rhombohedral BaPbSn2 (R-3m, No. 166) / DFT-r2SCAN / ρ 7.37 g cm⁻³ / decomposition energy (negative if stable) 28 meV per atom / crystal binding energy relative to isolated atoms 3.34 eV/atom / electronic density of states at the Fermi level N(E_F) 0.44 per eV per atom